Simulation summary

Calculations on LaCrReO6 in F-43m with r2SCAN yield a crystal density of 7.04 g/cc, an energy above the lowest-energy combination of other phases of 85 meV atom⁻¹, a cohesive energy E_c of 6.02 eV per atom and a DOS at the Fermi level of 0.19 per eV per atom.
With r2SCAN, we obtain for Ba2CuO2F2 in I4/mmm a crystal density of 5.76 g/cc, an energy above the lowest-energy combination of other phases of 68 meV atom⁻¹, a cohesive energy E_c of 4.98 eV per atom and a DOS at the Fermi level of 0.04 per eV per atom.
With r²SCAN+rVV10, we obtain for Sn2(BF4)F3 in Ccc2 a crystal density of 4.32 g/cc, an energy above the lowest-energy combination of other phases of 30 meV atom⁻¹ and a cohesive energy E_c of 4.65 eV per atom.
Calculations on Mg2NiCo2O5 in Immm with r²SCAN+U yield a crystal density of 5.39 g/cc and an energy above the lowest-energy combination of other phases of 0 meV atom⁻¹.
Calculations on cubic perovskite RbPbF3 in Pm-3m with r²SCAN+rVV10 yield a crystal density of 5.35 g/cc, an energy above the lowest-energy combination of other phases of 86 meV atom⁻¹ and a cohesive energy E_c of 3.97 eV per atom.
Calculations on Na2HfO3 in C2/c with r2SCAN yield a crystal density of 6.17 g/cc, an energy above the lowest-energy combination of other phases of -100 meV atom⁻¹ and a cohesive energy E_c of 5.69 eV per atom.
With r2SCAN, we obtain for Gd2ZrPt5Se in I4/mmm a crystal density of 13.83 g/cc, an energy above the lowest-energy combination of other phases of -8 meV atom⁻¹, a cohesive energy E_c of 6.31 eV per atom and a DOS at the Fermi level of 0.31 per eV per atom.
Calculations on gamma-Li3PS4 with r2SCAN yield a crystal density of 1.90 g/cc, an energy above the lowest-energy combination of other phases of -27 meV atom⁻¹ and a cohesive energy E_c of 3.57 eV per atom.